Simulation summary

low-density non-crystalline InGaZnO4 (mass density 5.24 g/cm³), H atom (of a hydroxyl; nearest O at 0.975 and 2.34 Å; its O has Ga at 1.89 Å (which has 4 O), In at 2.31 Å (4 O)) at interstitial H (charge -1; as a hydroxyl; nearest metals Ga at 2.5 Å, In at 2.8 Å, Zn at 3.1 Å, Ga at 3.2 Å and Zn at 5.4 Å) by r²SCAN (remark: such values missed their lab check, which had only other elements; a learned potential made the glass; it may ionize in a larger cell; metals trap two of the electrons, and in HSE06 such forms are almost never as stable as charge +1; includes a lasting rearrangement of the glass) → quadrupole coupling C_Q of ²H 0.271 MHz, field-gradient asymmetry η 0.04